Calculated properties

According to transition-state theory on rev-vdW-DF2//r²SCAN+rVV10, the reaction AcOH → OAc* + H* (by O-H scission; AcOH = acetic acid) on amorphous TiO2 surface with an OH density of 4.1 nm⁻² (lateral cell area 1.46 nm², under 10 Pa of gas) (remark: this method missed its lab check on sticking probabilities; one patch of a glass that a learned potential made; the product can fall back, so it assumes a further step that takes 1 s; with estimated vibrations) has a log10(net TOF / s⁻¹) at 150 °C, without competing reactions of -2.7, a log10(net TOF / s⁻¹) at 250 °C, without competing reactions of -4.9, a log10(net TOF / s⁻¹) at 350 °C, without competing reactions of -6.5 and a log10(net TOF / s⁻¹) at 450 °C, without competing reactions of -7.6.

At the LAK ΔSCF on r²SCAN geometries level, an O atom (neighbours Zn at 1.92 Å (which has 4 O), Zn at 1.97 Å (4 O), Zn at 1.98 Å (4 O), Zn at 1.99 Å (4 O)) in amorphous In-Ga-Zn oxide (In:Ga:Zn = 1:1:4) (defect-free, quenched sample 2) (remark: not checked against measurements; a learned potential made the glass) shows a ΔBE(O 1s) relative to the O mean in the defect-free film of 0.03 eV.

At the RPBE on r²SCAN geometries level, the recoil ejection of Hf from the surface of fluorinated monoclinic HfO2(001), with 7.6 bridging F per nm² (kick along the outward normal to the Hf atom, which has 4 Hf-O and 2 Hf-F bonds to the surface and lies 1.13 Å below the highest atom, 1.06 nm² cell at 0 K) (remark: not checked against measurements) shows a frozen-geometry removal energy E_rem of neutral Hf of 22.88 eV.

According to r²SCAN+rVV10, polar orthorhombic (Pca21) Hf0.5Zr0.5O2 (clamped to the polar phase's (111) plane at +2% biaxial strain, in its own lowest orientation, one quasi-random Hf16Zr16O64 cell) has an average QTAIM atomic charge of Hf of 2.73 e, an average QTAIM atomic charge of Zr of 2.69 e and an average QTAIM atomic charge of O of -1.36 e.

According to r²SCAN, an O atom (bonded to 2 In and 2 Zn at 2.03 to 2.34 Å) in a-In-Zn-O (cation ratio In:Zn = 1:1) (defect-free quenched configuration #2) (remark: such values missed their lab check; a learned potential made the glass) has a ¹⁷O NMR quadrupolar coupling parameter C_Q of 4.24 MHz and an EFG asymmetry parameter η of 0.46.

According to transition-state theory on RPBE with PBEsol's prefactor, one adsorbed Rh atom at an A-type step (square microfacet) of Rh(111) with an alternating Rh–Bi step edge (remark: the same calculation in r2SCAN+rVV10 missed its lab check on barriers; the adatom is metastable, as it's lower once it enters or rearranges the surface; the added element's arrangement is assumed) has a per-path rate constant for hopping along the foot of the step at 25 °C of 1000 s⁻¹, a per-path rate constant for hopping along the foot of the step at 100 °C of 85000 s⁻¹, a per-path rate constant for hopping along the foot of the step at 250 °C of 1.3e+07 s⁻¹ and a per-path rate constant for hopping along the foot of the step at 400 °C of 2.2e+08 s⁻¹.

At the RPBE//r²SCAN+rVV10 level, the reaction Cu* + CH3COOH(g) → Cu(CH3COO)* + H* (on O) at a top Cu atom (originally bonded to 1 O) on bare Cu2O(111) (1.24 nm² cell) (remark: not checked against measurements; a state may be metastable; another spin state is close in energy; its electronic state is in doubt) shows a ΔE_uptake of the ligand of -0.79 eV.

At the rev-vdW-DF2 level, an ordered monolayer of the phosphonic acid C4H11O3P (R-PO(OH)2 → RPO3* + H2, R = butyl) on clean copper (100) surface (molecular coverage 3.94 nm⁻², 1 per periodic cell) (remark: this kind of calculation missed its lab check; such changes were mostly too negative) shows a work function change upon coating of -0.09 eV.

According to r²SCAN+rVV10, the reaction [C6H15O3Si]* + HfCl4 → Cl* + [C6H15O3Si]HfCl3* at a full inhibitor layer of trimethoxy(propyl)silane (bound by Si(nPr)(OMe)3 → SiC6H15O3* + ½ H2; 1.9 per nm²) on pristine Ru(0001) (A = 1.57 nm² per cell) (remark: not checked against measurements; other bonds change too) has a reaction energy from the separated reactants to the adsorbed products of -1.21 eV.

According to transition-state theory on ωB97M-V//r²SCAN+rVV10, the reaction O-H* + Ta(NtBu)(NMe2)3 → O-Ta(NHtBu)(NMe2)3* (Ta(NtBu)(NMe2)3 = (tert-butylimido)tris(dimethylamido)tantalum) on amorphous SiO2 with a methylated surface, used as a model of SiOCH, having 2.8 Si-CH3 and 1.4 OH per square nanometer (lateral cell area 1.45 nm², under 10 Pa of gas) (remark: r2SCAN+rVV10 missed its lab check on sticking probabilities; one patch of a glass that a learned potential made; the product can fall back, so it assumes a further step that takes 1 s; the slab may have a lower form; with estimated vibrations) has a log10(net TOF / s⁻¹) at 150 °C, without competing reactions of 2.5, a log10(net TOF / s⁻¹) at 250 °C, without competing reactions of 0.8, a log10(net TOF / s⁻¹) at 350 °C, without competing reactions of -2.0 and a log10(net TOF / s⁻¹) at 450 °C, without competing reactions of -4.2.

At the DD-PBE0 on HSE06 geometries level, an Ag(Ga) center in InGaZnO4 (IGZO) [P2/m, monoclinic] (Ga and Zn ordered in rows, charge -1, spin 1/2, about Cs symmetry, nucleus: Ga with 5 O at 1.90 to 1.97 Å, 3.08 Å from the atom with the most spin) shows a ⁶⁹Ga quadrupolar coupling constant CQ of -10.8 MHz and a Voronoi spin population of the atom of -0.002 electrons.

At the PBEsol with a finer k-mesh on r²SCAN+rVV10 geometries level, a shorted capacitor of tetragonal (P4mm) PbTiO3 (001) between Pt(001) electrodes (17 cation planes thick, ending in PbO, fcc Pt strained to fit the film, abrupt single-domain model, with La in place of all the outermost cations at its top interface, polarized toward the top interface) (remark: the same calculation in HSE06 missed its lab check; carriers spilled into the film in r2SCAN+rVV10, so barriers and fields reflect a pinned band edge, not the interface) shows an n-type SBH (polarization away from the interface) of 0.95 eV, an n-type Schottky barrier with polarisation pointing towards the interface of -0.32 eV, a hole barrier height for polarization directed away from the interface of 0.66 eV and a hole Schottky barrier height with polarization pointing toward the interface of 1.93 eV.

At the HSE06 level, H interstitial near the amorphous HfO2/amorphous In3GaZn2O8 interface (3.0 Å inside a-In3GaZn2O8 from interface 1, O coordination number 1 (q = +1) and 2 (q = -1)) (remark: one site in one model; shallow levels aren't counted) shows a stable defect charge from VBM to CBM of amorphous In3GaZn2O8 of 1 e.

According to optB86b-vdW, a bilayer of H-WSTe (Te-W-S from the bottom) on MoSe2 midway between AbA BaB and AbA CbC stacking (sites lettered from the bottom, anions in capitals, strained to a common lattice) (remark: not checked against measurements) has an electrostatic potential of the top vacuum region relative to the bottom one of -1248.2 mV.

According to one-shot HSE06 on r²SCAN+rVV10 orbitals and geometries, a (110) slab in vacuum with 10 cation layers cleaved from bulk rock-salt MgO (space group Fm-3m) (cell: 2×2, cell area: 50 Å², HF uptake: 5 per face per cell) (remark: not checked against measurements; some molecules are loosely bound and turn easily; sensitive to the arrangement of H) has an IP − IP_bare (each from the bulk valence band edge and averaged over both faces) of 2.08 eV.

According to r²SCAN+rVV10 + harmonic transition-state theory on rescaled r²SCAN geometries and vibrations, I hopping between interstitial positions in W (tungsten) [Im-3m, cubic] (remark: not checked against measurements; the small cell strains the interstitial, raising its energy; the small cell strains the saddle, raising its energy; most of the impurity would be trapped at vacancies, so a measured diffusivity would be lower) has a log₁₀[D(100 °C)/(m² s⁻¹)] of -13.2, a log₁₀[D(400 °C)/(m² s⁻¹)] of -10.6, a log₁₀[D(800 °C)/(m² s⁻¹)] of -9.4, an effective activation energy of diffusivity, −kB d(ln D)/d(1/T), at 400 °C of 0.43 eV and a log10 D0 (D0 in m²/s, T = 400 °C) of -7.4.

According to PBEsol on HSE06 geometries, a W(i) center in c-silicon (charge +1, spin 1/2, about C3v symmetry, nucleus: W with 10 Si at 2.43 to 2.79 Å, part of the defect and with the most spin) (remark: transition-metal guests' couplings missed their lab check; sensitive to the k-mesh; rough, as it's sensitive to the k-mesh; the orbital term is left out, and may be large; the isotropic part lacks core polarization) has an axial part b of the tungsten-183 hyperfine interaction (A∥ = a_iso + 2b) of 3.45 MHz.

At the transition-state theory on r²SCAN+rVV10 level, p-toluidine adsorbed on clean (100)-oriented TiN surface (A = 1.16 nm² per cell) (remark: not checked against measurements) shows an Arrhenius activation energy Ea,des for desorption of the intact molecule, T = 250 °C of 1.43 eV, a log10 of the attempt frequency for molecular desorption in s⁻¹ at 250 °C of 18.4, a log10 of the molecular desorption rate constant in s⁻¹ at 150 °C of 1.4, a log10 of the molecular desorption rate constant in s⁻¹ at 250 °C of 4.6, a log10 of the molecular desorption rate constant in s⁻¹ at 350 °C of 6.8 and a log10 of the molecular desorption rate constant in s⁻¹ at 450 °C of 8.4.

At the PBE0-D3(BJ) level, the gas-phase reaction Ag(NEt2) → Ag + NEt2 shows an Ag-N internuclear distance to the outgoing ligand in the undissociated reactant of 2.076 Å, a total Wiberg-Mayer bond index to the leaving ligand of 0.74, a relaxed stretching force constant of the bond being broken of 159 N/m, a sum of Bader atomic charges over the leaving ligand in the reactant of -0.39 e and an electronic dissociation energy to frozen fragments of 119 kJ/mol.

According to r²SCAN+rVV10, the reaction In (adatom) + Si (top layer) → In (top layer) + Si (adatom) (incorporation of an adatom) on clean Si(001)-(2×1) under +1.5% biaxial strain (A = 2.44 nm² per surface cell) (remark: includes a change in the dimers' buckling and spins) has a mean length of the bonds between the indium adatom and neighbouring substrate atoms of 2.95 Å and an average In–host bond length for In in the top layer of 2.58 Å.

At the transition-state theory on optB88-vdW//r²SCAN+rVV10 level, the reaction O-H* + MoO2Cl2 → O-MoO2Cl* + HCl at a full inhibitor layer of aniline (bound by aniline + OH* → C6H6N* + H2O; 4.5 per nm²) on amorphous Al2O3 with 7.2 OH per nm² (1.11 nm² cell, gas at 10 Pa) (remark: not checked against measurements; an unconfirmed saddle; one patch of a glass that a learned potential made; the slab has a lower form; with estimated vibrations) shows a log10 of the rate constant from the adsorbed state in s⁻¹ at 400 °C of -1.6.

According to r²SCAN-D4//ωB97X-D3(BJ), the gas-phase dissociative ionization e⁻ + PHCl → PCl + H⁺ + 2 e⁻ (remark: not checked against measurements) has a thermochemical threshold Eth(0 K) of 16.59 eV.

According to ωB97M-V//r²SCAN+rVV10, the reaction F* + BuSH → SBu* + HF (BuSH = butanethiol) on amorphous Si3N4 with 4.3 × 10¹⁴ F/cm² and 4.3 × 10¹⁴ NH/cm² (A = 1.16 nm² per cell) (remark: r2SCAN+rVV10 missed its lab check on barriers; its edge-sharing tetrahedra may be unusually reactive; one patch of a glass that a learned potential made; the slab has a lower form) has a surface reaction barrier starting from the adsorbed state of 1.96 eV and an apparent barrier (transition state vs. separated reactants) of 1.19 eV.

At the a collision-limit estimate on PBE0-D3(BJ) level, the gas-phase reaction WF2 → WF + F (remark: not checked against measurements; spin-orbit coupling is treated only roughly; a ground state's spin is unsure) shows a log10 k∞ (s⁻¹), upper bound, 200 °C of -43.9, a log10 k∞ (s⁻¹), upper bound, 300 °C of -33.1 and a log10 k∞ (s⁻¹), upper bound, 400 °C of -25.6.